Computed values

- amorphous InGaZnO₄ (a-InGaZnO₄), O atom (bonded to 2 In and 1 Ga; 3.43 Å from the defect) at an O vacancy (charge +2; the missing O was bonded to 3 In and 1 Ga; nearest metals In at 2.2 Å, Ga at 2.2 Å, In at 2.4 Å, In at 2.9 Å and Zn at 3.5 Å): HSE06 on r2SCAN geometries (remark: such values missed their lab check; a learned potential made the glass) quadrupole coupling C_Q of ¹⁷O 4.41 MHz